First-principles data

compound  symmetry  functional  resistivity times mean free path along worst axis [×10⁻¹⁶ Ω m²]
La$_{4}$SbP$_{2}$Se  P2/m, no. 10  r2SCAN+rVV10  31.9